Simulation summary

crystal, symmetry, method, remark, CBM effective mass [mₑ]
monoclinic HfPt2Se5Te, "Cm, No. 8", r2SCAN+rVV10, -, 0.79
cubic Ba2GaTaO6, "Fm-3m, No. 225", r2SCAN meta-GGA, doubtful, 1.24
orthorhombic HfTi2FeOs2Al6, "Imm2, No. 44", vdW-DF-cx, doubtful, 0.36
rhombohedral KLi2Ag2NBr2, "R-3m, No. 166", OFR2, -, 0.27
orthorhombic BeZn3SeTe2S, "Pmm2, No. 25", HSE06 hybrid DFT, -, 0.20
ZrPtGe, F-43m, rMGGAC, -, 1.01
tetragonal GaAl2BN4, "I-4, No. 82", DFT-LDA, -, 0.45
orthorhombic YSc2InN4, "Pmm2, No. 25", optPBE-vdW, -, 0.28